K2CdGeS4 in C2
functional: PET-OMAD-S+D3(BJ) (machine-learned potential)
VRH shear modulus G: 12.02 GPa
Young's modulus E in the Hill approximation: 31.49 GPa
Hill-averaged Poisson ratio: 0.310
vL (polycrystal): 3.631 km/s
polycrystalline transverse sound velocity: 1.904 km/s
Debye temperature ΘD from the average sound velocity: 218.3 K

Zr5TaC2N4 in P-6m2, #187
functional: PET-OMAD-S (machine-learned potential)
VRH shear modulus G: 144.0 GPa
Young's modulus E in the Hill approximation: 357.5 GPa
stiffness matrix element C11: 435.4 GPa
stiffness matrix element C12: 143.5 GPa
stiffness matrix element C13: 109.2 GPa
stiffness matrix element C33: 476.6 GPa

Sc2Au2ZnCu in I4/mmm, #139
functional: PET-MAD-S 1.6 (machine-learned potential)
VRH shear modulus G: 39.64 GPa
Young's modulus E in the Hill approximation: 105.6 GPa
stiffness matrix element C11: 188.4 GPa
stiffness matrix element C12: 40.39 GPa
stiffness matrix element C13: 75.39 GPa
stiffness matrix element C33: 191.9 GPa

CdGa2GeO6 in P-3m1, #164
functional: SevenNet-l3i5+D3(BJ) (machine-learned potential)
VRH shear modulus G: 36.17 GPa
Young's modulus E in the Hill approximation: 94.61 GPa
stiffness matrix element C11: 209.1 GPa
stiffness matrix element C12: 112.7 GPa
stiffness matrix element C13: 41.78 GPa
stiffness matrix element C33: 72.26 GPa

Mn6Se4TeS in Cm, #8
functional: PET-OMat-S (machine-learned potential)
VRH shear modulus G: 15.35 GPa
Young's modulus E in the Hill approximation: 41.29 GPa
Hill-averaged Poisson ratio: 0.345
vL (polycrystal): 3.911 km/s
polycrystalline transverse sound velocity: 1.903 km/s
Debye temperature ΘD from the average sound velocity: 214.1 K

Cu3AuAg in C2/c, #15
functional: EAM (force field)
VRH shear modulus G: 24.26 GPa
Young's modulus E in the Hill approximation: 68.19 GPa
highest zone-center phonon frequency of the computed cell: 210.1 cm⁻¹
ΔH_mix relative to Au4Ag (Immm) and Cu4Ag (Immm): -64.64 meV per atom
Hill-averaged Poisson ratio: 0.405
vL (polycrystal): 3.629 km/s

MgHg2SeTe2 in P3m1, #156
functional: PBEsol
VRH shear modulus G: 12.46 GPa
Young's modulus E in the Hill approximation: 34.00 GPa
stiffness matrix element C11: 63.49 GPa
stiffness matrix element C12: 33.82 GPa
stiffness matrix element C13: 29.06 GPa
stiffness matrix element C33: 66.15 GPa

CdInAsS in R3m
functional: PBEsol
VRH shear modulus G: 22.06 GPa
Young's modulus E in the Hill approximation: 58.75 GPa
stiffness matrix element C11: 94.22 GPa
stiffness matrix element C12: 43.51 GPa
stiffness matrix element C13: 37.06 GPa
stiffness matrix element C33: 99.54 GPa

LaHfSbO6 in P312, #149
functional: SevenNet-0+D3(BJ) (machine-learned potential)
VRH shear modulus G: 52.67 GPa
Young's modulus E in the Hill approximation: 139.4 GPa
stiffness matrix element C11: 241.9 GPa
stiffness matrix element C12: 124.1 GPa
stiffness matrix element C13: 92.41 GPa
stiffness matrix element C33: 142.6 GPa

Ta2RuAl3 in R-3m, #166
functional: PET-OMAD-S (machine-learned potential)
VRH shear modulus G: 94.23 GPa
Young's modulus E in the Hill approximation: 240.0 GPa
stiffness matrix element C11: 289.0 GPa
stiffness matrix element C12: 116.3 GPa
stiffness matrix element C13: 119.7 GPa
stiffness matrix element C33: 300.8 GPa

Hf2V2N3 in I4/mmm, #139
functional: MACE-MPA-0 (machine-learned potential)
VRH shear modulus G: 99.25 GPa
Young's modulus E in the Hill approximation: 256.8 GPa
stiffness matrix element C11: 449.1 GPa
stiffness matrix element C12: 129.2 GPa
stiffness matrix element C13: 125.9 GPa
stiffness matrix element C33: 263.7 GPa

MgY2Ag in P4/mmm, #123
functional: MACE-MPA-0 (machine-learned potential)
VRH shear modulus G: 26.03 GPa
Young's modulus E in the Hill approximation: 66.54 GPa
stiffness matrix element C11: 77.31 GPa
stiffness matrix element C12: 42.06 GPa
stiffness matrix element C13: 39.30 GPa
stiffness matrix element C33: 59.38 GPa

La2Ni3Ga in P-6m2, #187
functional: SevenNet-l3i5 (machine-learned potential)
VRH shear modulus G: 8.92 GPa
Young's modulus E in the Hill approximation: 25.83 GPa
stiffness matrix element C11: 111.1 GPa
stiffness matrix element C12: 101.7 GPa
stiffness matrix element C13: 73.77 GPa
stiffness matrix element C33: 79.09 GPa

Pb5SnTe6 in C2/m, #12
functional: GFN1-xTB (tight binding)
VRH shear modulus G: 52.01 GPa
Young's modulus E in the Hill approximation: 132.5 GPa
Hill-averaged Poisson ratio: 0.274
vL (polycrystal): 4.282 km/s
polycrystalline transverse sound velocity: 2.390 km/s
Debye temperature ΘD from the average sound velocity: 257.3 K

YCuZnAl in R3m, #160
functional: PET-MAD-S 1.6 (machine-learned potential)
VRH shear modulus G: 47.33 GPa
Young's modulus E in the Hill approximation: 118.2 GPa
stiffness matrix element C11: 179.5 GPa
stiffness matrix element C12: 45.13 GPa
stiffness matrix element C13: 53.59 GPa
stiffness matrix element C33: 83.46 GPa

Mo8SiGe3 in P422
functional: PET-MAD-S 1.6 (machine-learned potential)
VRH shear modulus G: 98.57 GPa
Young's modulus E in the Hill approximation: 253.9 GPa
highest zone-center phonon frequency of the computed cell: 413.8 cm⁻¹
ΔH_mix relative to Mo2Si (I4/mcm) and Mo2Ge (I4/mcm): 1.777 meV per atom
Hill-averaged Poisson ratio: 0.288
vL (polycrystal): 5.940 km/s